Calculated properties

Calculations on the (100) surface of BaCaCdSb2 in Cmc21 (7.1 Å film) with DFT (r2SCAN) yield an ionization energy of 3.73 eV.